First-principles data

VMo₂O₆ (#136), gap: HSE06, wavelength: 365, period: 100, width: 30, height: 150
functional: Meep, on r²SCAN+rVV10
WGP extinction ratio at 365 nm: 18.9 dB
WGP transmittance at 365 nm: 71 %

GdPt₂Ga₂ (#129)
functional: Meep, on r²SCAN
WGP extinction ratio at 365 nm: 22.5 dB
WGP transmittance at 365 nm: 65 %

CuNiS₂ (#156)
functional: Meep, on r²SCAN+rVV10
WGP extinction ratio at 365 nm: 9.6 dB
WGP transmittance at 365 nm: 60 %

La₅PdSe₄ (#139)
functional: Meep, on r²SCAN
WGP extinction ratio at 365 nm: 12.0 dB
WGP transmittance at 365 nm: 69 %

Ti3Pd4 (R-3)
functional: Meep, on r²SCAN
WGP extinction ratio at 365 nm: 42.0 dB
WGP transmittance at 365 nm: 62 %

KBa₃Bi₄O₁₂ (#25)
functional: Meep, on r²SCAN
WGP extinction ratio at 365 nm: 4.8 dB
WGP transmittance at 365 nm: 77 %

half-Heusler TaRuSb
functional: Meep, on r²SCAN with the gap of HSE06
WGP extinction ratio at 365 nm: 52.6 dB
WGP transmittance at 365 nm: 56 %

Tm2Te5 (Cmcm)
functional: Meep, on r²SCAN
WGP extinction ratio at 365 nm: 26.5 dB
WGP transmittance at 365 nm: 66 %

GdTaB₄ (#55), gap: HSE06, wavelength: 365, period: 100, width: 30, height: 150
functional: an index that was given by hand
remark: with an index that was given by hand
WGP extinction ratio at 365 nm: 26.1 dB
WGP transmittance at 365 nm: 66 %
n (film, λ = 365 nm): 2.68
extinction coefficient k of the film at 365 nm: 2.05

FeB-type titanium monoboride
functional: Meep, on r²SCAN
WGP extinction ratio at 365 nm: 32.4 dB
WGP transmittance at 365 nm: 65 %

Bi₆NbO₁₂ (#148)
functional: Meep, on r²SCAN
WGP extinction ratio at 365 nm: 5.3 dB
WGP transmittance at 365 nm: 88 %

Ba₂AgGa₇ (#115)
functional: Meep, on r²SCAN
WGP extinction ratio at 365 nm: 29.1 dB
WGP transmittance at 365 nm: 70 %